Relaxed structures from a DFT study of Ag on W's site at the 1/2⟨111⟩ edge dislocation in W (Im-3m)

They can include metastable forms and reference structures, such as a clean host or a free molecule. Learned potentials proposed many of the starting structures, and made any amorphous part.

The defect in the dipole's cell (AgW608), relaxed in PBEsol with the first 428 atoms held:
609
Lattice="39.8148 0 0 0.4843 31.2347 -2.5757 0 0 7.7272" pbc="T T T"
W 0.711 15.689 -1.291
W 3.355 15.82 -1.294
W 16.659 15.759 -1.286
W 6.01 15.929 -1.294
W 14.012 15.882 -1.284
W 8.679 15.984 -1.291
W 11.351 15.967 -1.287
W 0.592 20.234 -1.29
W 3.272 20.339 -1.292
W 16.762 20.297 -1.286
W 5.967 20.417 -1.292
W 11.377 20.444 -1.288
W 14.076 20.389 -1.286
W 8.672 20.455 -1.29
W 0.388 24.712 -1.285
W 3.152 24.807 -1.289
W 16.925 24.777 -1.291
W 5.909 24.88 -1.291
W 8.663 24.918 -1.29
W 11.415 24.911 -1.289
W 14.168 24.861 -1.289
W 22.781 28.905 -1.29
W 19.92 29.047 -1.291
W 37.164 28.962 -1.287
W 40.011 29.091 -1.287
W 3.028 29.21 -1.289
W 17.08 29.177 -1.29
W 5.849 29.31 -1.29
W 14.257 29.289 -1.29
W 8.653 29.368 -1.291
W 11.45 29.361 -1.29
W 5.374 9.097 -0.057
W 7.901 9.272 -0.063
W 0.574 0.068 -0.001
W 17.627 0.074 -0.002
W 3.426 0.197 -0.001
W 14.772 0.211 -0.003
W 6.273 0.311 -0.003
W 11.928 0.324 0
W 9.102 0.365 -0.002
W 26.237 4.12 -0.001
W 29.012 4.095 0
W 31.789 4.123 0.001
W 23.455 4.192 0
W 34.573 4.195 0
W 20.657 4.295 0.002
W 37.372 4.295 -0.003
W 0.37 4.408 -0.006
W 17.84 4.415 0.005
W 3.21 4.536 -0.01
W 14.991 4.553 0.006
W 6.105 4.687 -0.01
W 12.079 4.715 -0.001
W 9.093 4.819 0
W 23.569 8.638 -0.002
W 26.292 8.576 -0.002
W 29.019 8.553 -0.001
W 31.748 8.574 0.001
W 34.474 8.634 0.002
W 20.855 8.729 0.001
W 37.193 8.722 -0.002
W 18.154 8.838 0.008
W 39.901 8.827 -0.008
W 2.76 8.949 -0.023
W 15.489 8.968 0.026
W 10.375 9.293 0.041
W 18.364 13.384 -0.001
W 39.701 13.363 0
W 2.523 13.502 -0.004
W 15.731 13.528 0.002
W 5.157 13.643 -0.005
W 7.801 13.742 -0.004
W 13.098 13.666 0.002
W 10.452 13.753 0
W 2.43 18.047 -0.005
W 5.097 18.148 -0.005
W 15.82 18.071 0.002
W 7.779 18.21 -0.003
W 10.468 18.217 0
W 13.151 18.166 0.002
W 2.308 22.552 -0.002
W 5.031 22.632 -0.004
W 15.933 22.578 -0.001
W 7.758 22.681 -0.003
W 10.486 22.687 -0.001
W 13.212 22.651 0
W 18.875 26.91 -0.005
W 39.164 26.873 0.003
W 2.158 26.983 0
W 16.072 27.02 -0.002
W 4.952 27.076 -0.002
W 7.733 27.134 -0.003
W 10.508 27.145 -0.002
W 13.285 27.104 -0.001
W 27.611 30.897 -0.001
W 30.434 30.887 0.001
W 24.773 30.992 0
W 33.269 30.965 0
W 21.919 31.124 0
W 36.119 31.087 -0.002
W 38.972 31.217 -0.001
W 12.895 9.13 0.063
W 7.845 6.914 1.249
W 25.276 1.925 1.288
W 28.078 1.872 1.288
W 30.875 1.887 1.288
W 22.458 2.027 1.288
W 33.685 1.962 1.288
W 36.509 2.071 1.286
W 19.623 2.152 1.289
W 39.346 2.193 1.285
W 2.385 2.325 1.284
W 16.77 2.29 1.288
W 13.895 2.44 1.286
W 5.261 2.468 1.286
W 8.141 2.579 1.282
W 11.014 2.568 1.288
W 28.098 6.325 1.287
W 30.85 6.332 1.288
W 22.591 6.436 1.289
W 25.346 6.362 1.287
W 33.605 6.383 1.288
W 19.829 6.534 1.292
W 36.365 6.465 1.286
W 17.058 6.646 1.3
W 39.13 6.564 1.281
W 2.091 6.674 1.271
W 4.908 6.789 1.259
W 14.248 6.765 1.31
W 11.331 6.902 1.325
W 36.219 10.936 1.29
W 20.054 11.022 1.287
W 38.894 11.047 1.287
W 17.401 11.149 1.293
W 1.731 11.175 1.279
W 4.355 11.326 1.27
W 14.775 11.3 1.302
W 6.958 11.479 1.267
W 9.565 11.543 1.288
W 12.173 11.461 1.306
W 1.592 15.734 1.284
W 17.539 15.714 1.289
W 14.896 15.844 1.292
W 4.239 15.86 1.281
W 12.24 15.945 1.29
W 6.899 15.955 1.283
W 9.57 15.986 1.287
W 1.483 20.271 1.284
W 17.653 20.261 1.288
W 4.169 20.369 1.283
W 6.868 20.435 1.285
W 12.278 20.431 1.289
W 14.973 20.361 1.29
W 9.574 20.457 1.287
W 1.309 24.746 1.289
W 17.845 24.745 1.283
W 4.072 24.835 1.286
W 15.086 24.836 1.286
W 6.828 24.898 1.285
W 9.58 24.921 1.286
W 12.332 24.899 1.287
W 35.253 28.87 1.289
W 20.871 29.001 1.285
W 38.115 29.006 1.289
W 1.141 29.131 1.288
W 18.025 29.135 1.285
W 3.97 29.246 1.286
W 6.786 29.336 1.285
W 12.383 29.343 1.285
W 15.196 29.255 1.286
W 9.586 29.374 1.285
W 3.644 8.994 2.544
W 6.228 9.16 2.504
W 8.746 9.3 2.54
W 18.579 0.028 2.575
W 1.525 0.112 2.575
W 4.377 0.238 2.574
W 15.724 0.166 2.573
W 7.218 0.338 2.571
W 12.874 0.291 2.574
W 10.042 0.362 2.574
W 27.163 4.106 2.575
W 29.937 4.099 2.576
W 32.716 4.143 2.576
W 24.384 4.164 2.575
W 35.505 4.226 2.575
W 21.591 4.258 2.577
W 38.308 4.331 2.572
W 1.313 4.449 2.568
W 18.781 4.373 2.579
W 15.946 4.505 2.583
W 4.167 4.583 2.566
W 7.089 4.737 2.574
W 13.058 4.661 2.581
W 10.076 4.81 2.566
W 24.476 8.614 2.573
W 27.2 8.563 2.574
W 29.928 8.555 2.576
W 32.656 8.59 2.577
W 21.758 8.696 2.575
W 35.381 8.661 2.577
W 19.052 8.8 2.581
W 38.098 8.755 2.572
W 0.982 8.865 2.564
W 16.375 8.921 2.593
W 13.754 9.07 2.625
W 11.222 9.255 2.642
W 19.244 13.339 2.574
W 37.936 13.276 2.577
W 0.766 13.408 2.574
W 16.608 13.479 2.577
W 3.401 13.55 2.571
W 13.976 13.623 2.578
W 6.037 13.683 2.571
W 11.336 13.732 2.577
W 8.685 13.758 2.573
W 0.66 17.966 2.572
W 16.705 18.033 2.577
W 3.317 18.084 2.57
W 14.043 18.138 2.578
W 5.99 18.174 2.571
W 8.675 18.219 2.573
W 11.364 18.205 2.576
W 0.498 22.487 2.577
W 16.838 22.548 2.574
W 3.215 22.581 2.572
W 14.12 22.63 2.576
W 5.939 22.653 2.572
W 8.667 22.688 2.573
W 11.395 22.68 2.575
W 19.814 26.871 2.57
W 40.102 26.911 2.577
W 3.09 27.016 2.574
W 17.005 26.986 2.572
W 5.88 27.1 2.573
W 8.658 27.144 2.573
W 11.433 27.137 2.574
W 14.212 27.08 2.574
W 28.553 30.881 2.576
W 31.377 30.904 2.578
W 25.72 30.953 2.575
W 34.218 31.004 2.575
W 22.871 31.078 2.576
W 37.07 31.13 2.574
W 20.015 31.216 2.575
W 3.022 6.712 3.841
W 5.87 6.835 3.829
W 5.223 11.382 3.842
W 7.826 11.514 3.846
W 26.212 1.9 3.864
W 29.01 1.869 3.864
W 31.81 1.906 3.864
W 23.399 1.989 3.863
W 34.625 1.996 3.863
W 20.57 2.109 3.864
W 37.454 2.111 3.861
W 0.48 2.236 3.86
W 17.724 2.243 3.864
W 3.342 2.372 3.86
W 14.856 2.39 3.862
W 6.223 2.512 3.862
W 11.973 2.532 3.86
W 9.099 2.584 3.859
W 26.263 6.345 3.862
W 29.015 6.322 3.863
W 31.768 6.345 3.864
W 23.51 6.408 3.863
W 34.524 6.407 3.863
W 20.75 6.499 3.866
W 37.286 6.497 3.86
W 0.238 6.599 3.854
W 17.984 6.607 3.872
W 15.193 6.724 3.884
W 8.96 6.919 3.85
W 12.319 6.864 3.899
W 20.943 10.983 3.861
W 37.113 10.971 3.865
W 18.283 11.105 3.866
W 39.78 11.088 3.86
W 2.609 11.222 3.852
W 15.648 11.246 3.874
W 13.041 11.413 3.883
W 10.437 11.53 3.874
W 39.646 15.643 3.862
W 18.419 15.668 3.863
W 2.473 15.778 3.858
W 15.778 15.802 3.867
W 5.124 15.897 3.857
W 13.127 15.916 3.867
W 7.788 15.974 3.86
W 10.46 15.981 3.864
W 2.377 20.306 3.859
W 15.868 20.331 3.865
W 5.068 20.395 3.859
W 7.77 20.447 3.861
W 13.178 20.412 3.865
W 10.476 20.453 3.863
W 18.767 24.71 3.857
W 39.28 24.678 3.868
W 2.231 24.778 3.863
W 16.005 24.808 3.861
W 4.99 24.859 3.861
W 7.746 24.911 3.861
W 10.498 24.919 3.862
W 13.25 24.882 3.862
W 36.209 28.917 3.865
W 21.824 28.954 3.861
W 39.063 29.049 3.864
W 18.971 29.092 3.86
W 2.086 29.171 3.863
W 16.137 29.217 3.861
W 4.91 29.28 3.861
W 13.319 29.319 3.861
W 7.72 29.356 3.861
W 10.518 29.371 3.861
W 16.676 0.12 5.149
W 5.325 0.277 5.149
W 13.822 0.253 5.149
W 8.161 0.356 5.148
W 36.438 4.259 5.149
W 39.246 4.369 5.146
W 2.259 4.491 5.142
W 5.133 4.634 5.141
W 11.078 4.768 5.137
W 25.384 8.593 5.149
W 39.001 8.79 5.146
W 1.873 8.905 5.135
W 4.513 9.043 5.108
W 7.064 9.223 5.073
W 20.125 13.295 5.148
W 1.645 13.455 5.149
W 4.278 13.598 5.146
W 6.918 13.717 5.147
W 1.544 18.008 5.147
W 4.206 18.118 5.146
W 6.884 18.195 5.147
W 17.742 22.515 5.148
W 4.122 22.608 5.147
W 6.848 22.669 5.148
W 20.755 26.829 5.144
W 17.939 26.949 5.147
W 6.806 27.119 5.148
W 9.583 27.148 5.149
W 15.141 27.052 5.149
W 39.438 0.025 5.15
W 2.475 0.155 5.151
W 10.984 0.347 5.151
W 25.311 4.14 5.151
W 28.088 4.098 5.151
W 30.863 4.108 5.152
W 22.524 4.224 5.152
W 33.644 4.167 5.151
W 19.72 4.334 5.154
W 16.896 4.459 5.158
W 14.028 4.606 5.156
W 8.095 4.783 5.159
W 28.11 8.556 5.15
W 30.838 8.562 5.152
W 33.565 8.611 5.153
W 22.663 8.666 5.15
W 36.287 8.69 5.151
W 19.952 8.763 5.154
W 17.263 8.878 5.163
W 14.616 9.017 5.187
W 12.057 9.2 5.225
W 9.556 9.3 5.156
W 38.819 13.319 5.152
W 17.486 13.431 5.151
W 14.854 13.577 5.154
W 12.218 13.703 5.154
W 9.568 13.762 5.15
W 17.589 17.992 5.153
W 14.932 18.106 5.154
W 9.572 18.221 5.15
W 12.259 18.189 5.153
W 1.403 22.52 5.151
W 15.027 22.606 5.151
W 9.577 22.69 5.15
W 12.304 22.668 5.151
W 38.225 26.834 5.155
W 1.223 26.947 5.152
W 4.022 27.047 5.15
W 12.358 27.123 5.15
W 26.667 30.92 5.15
W 29.493 30.878 5.151
W 32.322 30.931 5.152
W 23.822 31.034 5.152
W 35.168 31.045 5.15
W 20.968 31.17 5.151
W 38.021 31.173 5.15
W 27.145 1.883 6.44
W 29.943 1.875 6.44
W 32.746 1.932 6.439
W 24.338 1.955 6.439
W 35.567 2.032 6.438
W 21.515 2.067 6.44
W 18.675 2.197 6.44
W 38.399 2.151 6.436
W 1.431 2.28 6.436
W 15.814 2.339 6.439
W 4.301 2.42 6.437
W 12.933 2.49 6.436
W 7.182 2.55 6.436
W 10.057 2.582 6.439
W 27.181 6.332 6.438
W 29.933 6.325 6.439
W 24.428 6.383 6.439
W 32.686 6.362 6.44
W 35.444 6.435 6.438
W 21.671 6.467 6.441
W 38.208 6.53 6.435
W 1.163 6.636 6.426
W 18.907 6.569 6.446
W 3.961 6.749 6.413
W 6.849 6.882 6.393
W 21.835 10.947 6.436
W 38.005 11.008 6.439
W 0.849 11.131 6.433
W 19.167 11.063 6.44
W 16.523 11.196 6.447
W 3.483 11.273 6.424
W 6.089 11.435 6.417
W 8.694 11.537 6.429
W 16.128 6.685 6.456
W 13.293 6.811 6.466
W 10.273 6.922 6.451
W 13.906 11.357 6.457
W 11.304 11.501 6.455
W 27.313 19.747 -1.353
W 19.299 15.622 -1.289
W 32.514 19.801 -1.253
W 24.696 19.892 -1.306
W 22.077 20.05 -1.302
W 35.117 19.966 -1.271
W 37.751 20.111 -1.281
W 19.431 20.182 -1.291
W 28.279 24.338 -1.299
W 25.295 24.435 -1.319
W 34.631 24.494 -1.261
W 22.466 24.56 -1.308
W 37.431 24.606 -1.276
W 19.689 24.674 -1.297
W 28.535 28.663 -1.29
W 31.411 28.689 -1.287
W 25.659 28.758 -1.288
W 34.291 28.819 -1.287
W 29.921 19.708 -1.248
W 31.725 24.349 -1.245
W 26.552 22.053 -0.083
W 29.024 13.02 -0.001
W 31.713 13.044 0.002
W 23.664 13.139 -0.004
W 26.336 13.054 -0.003
W 34.391 13.123 0.003
W 37.053 13.233 0.003
W 21.007 13.253 -0.004
W 26.382 17.545 -0.006
W 29.031 17.477 0
W 31.682 17.523 0.006
W 34.32 17.64 0.007
W 23.747 17.671 -0.008
W 21.114 17.815 -0.004
W 36.953 17.785 0.003
W 18.473 17.949 0
W 39.594 17.922 -0.002
W 29.059 21.951 -0.018
W 23.987 22.231 -0.043
W 36.725 22.337 0.018
W 21.337 22.366 -0.017
W 18.645 22.481 -0.005
W 39.411 22.452 0.004
W 27.5 26.493 0.011
W 30.487 26.458 -0.012
W 24.564 26.641 -0.007
W 33.452 26.601 0.008
W 21.698 26.786 -0.009
W 36.334 26.751 0.008
W 31.545 22.011 0.084
W 34.091 22.195 0.05
W 28.153 19.727 1.243
W 25.418 10.832 1.284
W 28.12 10.79 1.287
W 30.826 10.794 1.288
W 33.528 10.847 1.292
W 22.728 10.914 1.284
W 25.475 15.337 1.285
W 28.133 15.261 1.284
W 30.813 15.256 1.286
W 33.473 15.344 1.295
W 22.819 15.443 1.28
W 36.125 15.462 1.293
W 20.179 15.577 1.285
W 38.766 15.597 1.288
W 30.761 19.725 1.348
W 25.562 19.836 1.252
W 33.38 19.853 1.308
W 22.953 20.001 1.272
W 35.993 20.017 1.303
W 20.314 20.14 1.281
W 38.633 20.153 1.29
W 29.53 24.342 1.282
W 26.277 24.385 1.25
W 32.715 24.397 1.325
W 23.399 24.523 1.262
W 35.57 24.532 1.309
W 20.611 24.637 1.276
W 38.357 24.643 1.296
W 26.618 28.717 1.29
W 29.495 28.66 1.289
W 32.37 28.727 1.287
W 23.737 28.856 1.286
W 27.387 21.98 2.504
W 24.849 22.188 2.516
W 27.231 13.038 2.573
W 29.92 13.024 2.577
W 24.553 13.108 2.571
W 32.607 13.066 2.579
W 21.891 13.213 2.572
W 35.279 13.157 2.579
W 29.927 17.446 2.558
W 27.278 17.539 2.583
W 24.623 17.62 2.566
W 32.566 17.556 2.584
W 35.198 17.689 2.583
W 21.991 17.768 2.571
W 37.834 17.831 2.577
W 19.354 17.904 2.575
W 29.882 21.977 2.601
W 34.959 22.245 2.613
W 22.224 22.323 2.554
W 19.546 22.445 2.567
W 37.618 22.378 2.588
W 28.507 26.446 2.586
W 31.494 26.498 2.573
W 25.53 26.588 2.568
W 22.647 26.74 2.566
W 34.423 26.656 2.583
W 37.281 26.793 2.583
W 32.384 22.068 2.657
W 26.384 19.796 3.83
W 23.816 19.949 3.842
W 27.256 24.346 3.82
W 24.345 24.481 3.835
W 21.537 24.598 3.848
W 26.317 10.814 3.861
W 29.021 10.786 3.863
W 31.727 10.808 3.865
W 23.623 10.883 3.859
W 34.426 10.873 3.867
W 29.027 15.249 3.863
W 26.356 15.298 3.856
W 31.7 15.282 3.871
W 23.702 15.403 3.856
W 34.359 15.38 3.87
W 21.059 15.532 3.86
W 37.005 15.507 3.867
Ag 29.037 19.664 3.856
W 31.69 19.763 3.898
W 34.257 19.912 3.887
W 21.194 20.097 3.855
W 36.873 20.066 3.873
W 18.544 20.221 3.862
W 39.519 20.194 3.864
W 30.727 24.323 3.887
W 33.68 24.449 3.893
W 36.503 24.569 3.88
W 27.578 28.68 3.863
W 30.453 28.664 3.867
W 24.697 28.807 3.863
W 33.331 28.771 3.864
W 28.128 13.028 5.15
W 25.444 13.078 5.147
W 22.777 13.175 5.147
W 30.787 17.519 5.144
W 25.5 17.582 5.142
W 22.869 17.72 5.144
W 20.233 17.86 5.15
W 28.219 21.985 5.107
W 25.71 22.119 5.08
W 23.111 22.278 5.12
W 20.442 22.406 5.14
W 29.496 26.424 5.149
W 26.506 26.536 5.146
W 23.601 26.693 5.142
W 30.818 13.031 5.153
W 33.5 13.093 5.155
W 36.167 13.194 5.154
W 28.135 17.456 5.171
W 33.444 17.591 5.161
W 36.076 17.738 5.156
W 38.712 17.877 5.152
W 30.704 21.942 5.208
W 33.231 22.15 5.221
W 35.84 22.291 5.176
W 38.512 22.416 5.16
W 32.48 26.548 5.158
W 35.381 26.704 5.16
W 27.218 10.798 6.438
W 29.923 10.789 6.439
W 32.629 10.825 6.442
W 24.519 10.856 6.435
W 35.323 10.903 6.442
W 27.242 15.267 6.441
W 29.921 15.255 6.443
W 32.583 15.318 6.442
W 24.586 15.366 6.432
W 35.243 15.418 6.447
W 21.938 15.487 6.434
W 37.886 15.552 6.441
